Computed values

formula, symmetry, method, remark, result
HfNiSi2, "Pmn21, No. 31", SevenNet-l3i5 (machine-learned potential), -, shear modulus (Hill average) 33.21 GPa; Young's modulus (Hill average) 92.81 GPa
B4AlAs5, "Imm2, No. 44", PET-OMAD-S (machine-learned potential), -, shear modulus (Hill average) 81.68 GPa; Young's modulus (Hill average) 197.9 GPa; highest zone-centre vibration of the computed cell 677.6 cm⁻¹; Poisson's ratio (Hill average) 0.211; Vickers hardness (empirical estimate) 12.33 GPa; longitudinal speed of sound in a polycrystal 6.777 km/s
PdNiGeSi, "Pmn21, No. 31", PET-OMat-S (machine-learned potential), -, shear modulus (Hill average) 49.09 GPa; Young's modulus (Hill average) 131.4 GPa
NbSiC2, "P63mc, No. 186", PET-MAD-S 1.6 (machine-learned potential), -, shear modulus (Hill average) 97.51 GPa; Young's modulus (Hill average) 251.7 GPa; elastic constant C11 356.5 GPa; elastic constant C12 84.79 GPa; elastic constant C13 128.5 GPa; elastic constant C33 419.4 GPa
In3P2As, "I-4m2, No. 119", GFN1-xTB (tight binding), -, shear modulus (Hill average) 20.71 GPa; Young's modulus (Hill average) 55.96 GPa; elastic constant C11 95.44 GPa; elastic constant C12 39.17 GPa; elastic constant C13 52.99 GPa; elastic constant C33 82.20 GPa
FePdPb4, "I422, No. 97", EAM (force field), doubtful: it relaxed to a cell whose proportions differ from the given one's by over 8%, shear modulus (Hill average) 12.82 GPa; Young's modulus (Hill average) 36.06 GPa; elastic constant C11 75.53 GPa; elastic constant C12 67.45 GPa; elastic constant C13 54.94 GPa; elastic constant C33 76.30 GPa
Ta2NbMo4, Fmm2, SevenNet-l3i5 (machine-learned potential), -, shear modulus (Hill average) 32.20 GPa; Young's modulus (Hill average) 92.20 GPa; Poisson's ratio (Hill average) 0.432
TaMnSi4, "C2/m, No. 12", PET-OMat-S (machine-learned potential), -, shear modulus (Hill average) 128.4 GPa; Young's modulus (Hill average) 309.6 GPa
Ru3IrO8, "Pmmm, No. 47", GFN1-xTB (tight binding), -, shear modulus (Hill average) 67.90 GPa; Young's modulus (Hill average) 179.9 GPa; Poisson's ratio (Hill average) 0.325
SnGeSi4O12, "C2, No. 5", MACE-MPA-0 (machine-learned potential), -, shear modulus (Hill average) 32.19 GPa; Young's modulus (Hill average) 74.53 GPa; highest zone-centre vibration of the computed cell 1078 cm⁻¹; energy of mixing from GeSi2O6 and SnSi2O6 in the C2 structure 3.903 meV/atom; Poisson's ratio (Hill average) 0.158; longitudinal speed of sound in a polycrystal 4.970 km/s
Pt2NiPd2, "Cm, No. 8", EAM (force field), -, shear modulus (Hill average) 66.16 GPa; Young's modulus (Hill average) 182.5 GPa; highest zone-centre vibration of the computed cell 212.7 cm⁻¹; energy of mixing from Pt2Ni3 and Pt2Pd3 in the C2/m structure 26.21 meV/atom; Poisson's ratio (Hill average) 0.380; longitudinal speed of sound in a polycrystal 4.659 km/s
Au5CuSn6, "P-3m1, No. 164", PET-OMAD-S (machine-learned potential), -, shear modulus (Hill average) 25.78 GPa; Young's modulus (Hill average) 70.26 GPa; elastic constant C11 110.5 GPa; elastic constant C12 73.77 GPa; elastic constant C13 62.51 GPa; elastic constant C33 153.0 GPa